Calculated properties

Calculations on Be3ZnO4 (I-42m) (+1% biaxial strain in the (001) plane) with DFT-PBEsol yield a static k value of 8.3.
Calculations on zinc-blende BP (F-43m) (+2.25% biaxial strain in the (001) plane, other dimensions held) with r2SCAN+D3(BJ)-ATM yield a static k value of 8.8. In the lab, unstrained BP (zincblende, F-43m) shows a static permittivity of 11 (300 K).